Crystal & Case & Method & Remark & Result \\
\hline
aqueous cleavage of the Si-N bond of Si(NH2)3-NH2 (a cluster model of silicon nitride) by H2O2 (keeping its O-O bond) & 3 further explicit waters, etchant at 1 mol/L, associative path & LC-ωPBE-D3(BJ)/SMD//B3LYP-D4 & this method missed its lab check & free energy of the pre-reaction complex with respect to the isolated reactants at 25 °C 5.8 kJ/mol; ΔG$_{TS1}$ relative to the sum of the isolated reactants (Si–O bond making, T = 25 °C) 50.7 kJ/mol; Gibbs energy of the addition intermediate at 25 °C measured from the isolated reactants -8.0 kJ/mol; Gibbs energy of the Si–N cleavage transition state (TS2) at 25 °C measured from the reactants at infinite separation 10.8 kJ/mol; Gibbs energy ΔG of the post-reactive complex relative to the reactants at infinite separation (25 °C) -55.7 kJ/mol \\
isolated system of one neutral beryllium atom and one neutral yttrium atom & lowest electronic state found, positive if the Y end is positive & scalar-relativistic r²SCAN & - & net electric dipole at a pair distance of 0.1 Å 0.75 D; net electric dipole at a pair distance of 0.125 Å 0.70 D; net electric dipole at a pair distance of 0.15 Å 0.67 D; net electric dipole at a pair distance of 0.2 Å 0.69 D; net electric dipole at a pair distance of 0.25 Å 0.76 D; net electric dipole at a pair distance of 0.3 Å 0.03 D \\